{"compound": "MgVO3", "space_group": "Cmcm", "method": "DFT-HSE06", "lattice parameter a [Å]": 5.257, "b lattice parameter [Å]": 10.08, "c [Å]": 5.217}
{"compound": "MgTi2Pd4Zn", "space_group": "R-3m", "method": "DFT-r2SCAN", "lattice parameter a [Å]": 4.407, "c [Å]": 21.63}
{"compound": "Hg2STe", "space_group": "I-42d", "method": "DFT-PBEsol", "lattice parameter a [Å]": 6.197, "c [Å]": 12.33}
{"compound": "Mn2RuC6N6", "space_group": "P-31m", "method": "DFT-HSE06", "lattice parameter a [Å]": 6.110, "c [Å]": 6.689}
{"compound": "PtTeCl2", "system": "sheet", "method": "DFT-r2SCAN", "lattice parameter a [Å]": 4.081, "b lattice parameter [Å]": 6.783, "separation of the outermost nuclei along the surface normal [Å]": 6.453}
{"compound": "SnGe2", "space_group": "I41/amd", "method": "DFT-r2SCAN", "lattice parameter a [Å]": 4.224, "c [Å]": 18.03}
{"compound": "B2 PdAl", "space_group": "Pm-3m", "system": "Li substituting for Al, 1 in 16", "method": "DFT-r2SCAN", "lattice parameter a [Å]": 3.048, "average of the 8 shortest interatomic distances from the doping site [Å]": 2.679, "relative change in mean atomic volume [%]": -0.400}
{"compound": "alpha-cristobalite germanium dioxide", "system": "Pb-for-Ge substitution, 1/8 substitution", "method": "DFT-HSE06", "lattice parameter a [Å]": 5.149, "c [Å]": 7.407, "average of the 4 shortest interatomic distances from the doping site [Å]": 2.028, "relative change in mean atomic volume [%]": 4.847}
{"compound": "Sc3ZnO", "space_group": "P63/m", "method": "DFT-r2SCAN", "lattice parameter a [Å]": 6.134, "c [Å]": 5.134}
{"compound": "Cr4ZnC2P", "space_group": "P-6m2", "system": "Cd substituting for Zn, 1 in 4", "method": "DFT-r2SCAN", "lattice parameter a [Å]": 2.965, "c [Å]": 11.85, "average of the 12 shortest interatomic distances from the doping site [Å]": 2.890, "relative change in mean atomic volume [%]": 6.146}
{"compound": "HfTiNi2", "space_group": "P21/m", "method": "DFT-r2SCAN", "lattice parameter a [Å]": 5.151, "b lattice parameter [Å]": 4.002, "c [Å]": 6.184, "mass density [g/cm3]": 9.674, "average distance from each atom to its closest neighbor [Å]": 2.532, "angle between the a and c axes of the conventional cell [deg]": 112.2}
{"compound": "TaMo3Se8", "space_group": "Pm", "method": "r2SCAN+rVV10", "lattice parameter a [Å]": 6.705, "b lattice parameter [Å]": 3.354, "c [Å]": 11.61}
{"compound": "LaYIr2P2O2", "space_group": "P4mm", "system": "S-for-P substitution (site 1 of 2), 1/8 substitution", "method": "DFT-r2SCAN", "lattice parameter a [Å]": 3.966, "c [Å]": 8.456, "average of the 4 shortest interatomic distances from the doping site [Å]": 2.755, "relative change in mean atomic volume [%]": 0.976}
{"compound": "CaPt4Ga6", "space_group": "P-6m2", "system": "Pd-for-Pt substitution (10-fold site), 1/12 substitution", "method": "DFT-r2SCAN", "lattice parameter a [Å]": 7.424, "c [Å]": 3.932, "average of the 10 shortest interatomic distances from the doping site [Å]": 2.793, "relative change in mean atomic volume [%]": 0.019}
{"compound": "VTaMo2O10", "space_group": "P4mm", "system": "W substituting for Mo, 1 in 4", "method": "DFT-r2SCAN", "lattice parameter a [Å]": 6.920, "c [Å]": 3.962, "average of the 4 shortest interatomic distances from the doping site [Å]": 1.778, "relative change in mean atomic volume [%]": 0.348}
{"compound": "Sb2Se3 (antimony selenide)", "system": "Bi-for-Se substitution (site 1 of 2) in a sheet, 1/18 substitution", "method": "DFT-PBEsol", "lattice parameter a [Å]": 4.099, "b lattice parameter [Å]": 12.90, "separation of the outermost nuclei along the surface normal [Å]": 3.363, "average of the 2 shortest interatomic distances from the doping site [Å]": 2.932, "areal strain based on area per atom [%]": -0.652}
{"compound": "wurtzite GaP", "space_group": "P63mc", "system": "Cu substituting for Ga, 1 in 18", "method": "DFT-r2SCAN", "lattice parameter a [Å]": 3.822, "c [Å]": 6.342, "average of the 4 shortest interatomic distances from the doping site [Å]": 2.277, "relative change in mean atomic volume [%]": -0.970}
{"compound": "Pb4SnS2Se3", "space_group": "R3m", "method": "DFT-r2SCAN", "lattice parameter a [Å]": 4.288, "c [Å]": 52.52}
{"compound": "YScPd2Ga2", "space_group": "P-3m1", "method": "DFT-r2SCAN", "lattice parameter a [Å]": 4.415, "c [Å]": 6.625, "mass density [g/cm3]": 7.217, "average distance from each atom to its closest neighbor [Å]": 2.713, "minimum interatomic distance [Å]": 2.549}
{"compound": "BaCu2SnS4", "space_group": "P3121", "system": "Br substituting for S (site 1 of 2), 1 in 12", "method": "DFT-r2SCAN", "lattice parameter a [Å]": 6.421, "c [Å]": 15.77, "average of the 3 shortest interatomic distances from the doping site [Å]": 2.838, "relative change in mean atomic volume [%]": 2.671}
{"compound": "PdSbF6", "space_group": "Fm-3m", "method": "DFT-r2SCAN", "lattice parameter a [Å]": 8.441}
{"compound": "TaSn3S8", "space_group": "P-3m1", "method": "r2SCAN+D3(BJ)", "lattice parameter a [Å]": 3.587, "c [Å]": 23.77}
{"compound": "TaWMo3N5", "space_group": "P3m1", "system": "Cr-for-W substitution, 1/4 substitution", "method": "DFT-r2SCAN", "lattice parameter a [Å]": 2.879, "c [Å]": 14.22, "average of the 6 shortest interatomic distances from the doping site [Å]": 2.202, "relative change in mean atomic volume [%]": -0.521}
{"compound": "B11 TiAg", "system": "Mn-for-Ti substitution, 1/16 substitution", "method": "DFT-r2SCAN", "lattice parameter a [Å]": 2.881, "c [Å]": 8.233, "average of the 12 shortest interatomic distances from the doping site [Å]": 2.855, "relative change in mean atomic volume [%]": -0.319}